Computed values

crystal & space group & system & functional & result \\
\hline
Ru8BeSn15 & Imm2 & - & r2SCAN & lattice parameter a 8.927 Å; lattice parameter b 11.54 Å; lattice parameter c 9.007 Å \\
CrTa$_{2}$S$_{6}$ & No. 12 & - & rVV10 & lattice parameter a 15.48 Å; lattice parameter b 3.428 Å; lattice parameter c 7.154 Å \\
Zr3CoNi2Al3 & P-62m & - & r2SCAN & lattice parameter a 6.813 Å; lattice parameter c 3.530 Å; crystal density 6.213 g/cc; average nearest-neighbour interatomic distance 2.569 Å; smallest interatomic separation 2.436 Å \\
BiAuPd$_{4}$Mg$_{2}$ & No. 166 & - & r2SCAN & lattice parameter a 4.550 Å; lattice parameter c 22.84 Å \\
CoCa$_{2}$C & No. 122 & Sr$_{\mathrm{Ca}}$, site fraction 1/12 & r2SCAN & lattice parameter a 9.966 Å; lattice parameter c 3.588 Å; average distance from the dopant site to its 4 nearest neighbors 2.822 Å; relative change in mean atomic volume 1.352 % \\
InCd$_{2}$AgS$_{4}$ & No. 8 & Br$_{\mathrm{S}}$ (next to 1 Ag, 1 Cd and 2 In), site fraction 1/16 & r2SCAN & lattice parameter a 15.11 Å; lattice parameter b 4.229 Å; lattice parameter c 7.182 Å; average distance from the dopant site to its 4 nearest neighbors 2.886 Å; relative change in mean atomic volume 2.437 % \\
ordered Ge$_{0.625}$Si$_{0.375}$ & No. 6 & Mn$_{\mathrm{Si}}$ (site 2 of 3), site fraction 1/24 & r2SCAN & lattice parameter a 6.511 Å; lattice parameter b 3.929 Å; lattice parameter c 6.793 Å; average distance from the dopant site to its 4 nearest neighbors 2.460 Å; relative change in mean atomic volume 0.341 % \\
YCoGa & P-62m & - & r2SCAN & lattice parameter a 6.903 Å; lattice parameter c 3.780 Å; crystal density 6.948 g/cc; average nearest-neighbour interatomic distance 2.653 Å; smallest interatomic separation 2.527 Å \\